DFT results

C15 ZrW₂ by r2SCAN => shear modulus 93.0 GPa, Young's modulus 245 GPa, Poisson ratio 0.32, density 13.7 g/cm³, hydrostatic bulk modulus 222 GPa, universal anisotropy index 0.07 [expt.: density 14.31 g/cm³ (Cu2Mg type)]